Computed values

| Crystal | Symmetry | Case | Theory | Maximum PF/τ at 300 K with a Seebeck coefficient of at least 100 μV/K in magnitude [×10¹⁰ W/(m K² s)] |
|---|---|---|---|---|
| Ba2MgP2 | No. 72 | valence-band holes | HSE06 + spin-orbit coupling | 11 |